Calculated properties

| formula | space group | case | method | remark | result |
|---|---|---|---|---|---|
| In2GaP2As | Immm | at 15 GPa | GGA-PBEsol | doubtful | extinction coefficient at 589 nm 2.224 |
| ScBiO4 | Cmmm | (010) biaxial strain, ε = +1% | GGA-PBEsol | doubtful: two programs disagree under PBEsol | extinction coefficient at 589 nm 0.522; refractive index at 193 nm 1.969; extinction coefficient at 193 nm 1.510 |
| In4Ga3AlSb8 | P-4m2 | - | HSE | doubtful | extinction coefficient at 589 nm 0.888; refractive index at 193 nm 0.791 |
| ZrTi3Co2Ge2 | Pm | - | r²SCAN | doubtful: two programs disagree under PBEsol | extinction coefficient at 589 nm 3.353 |
| In4AlP4Sb | Imm2 | (001) biaxial strain, ε = -3% | r²SCAN | doubtful | extinction coefficient at 589 nm 0.258 |
| TaV2Ge2 | P4/mbm | under uniaxial strain of +2% in the [100] direction | GGA-PBEsol | doubtful: two programs disagree under PBEsol | extinction coefficient at 589 nm 3.189 |
| AgSnTlS3 | Cmcm | +1.6% biaxial strain in the (001) plane | LDA | doubtful | extinction coefficient at 589 nm 1.327 |
| Ga4AlP2As3 | Imm2 | (010) biaxial strain, ε = -1.2% | HSE | doubtful | extinction coefficient at 589 nm 0.008 |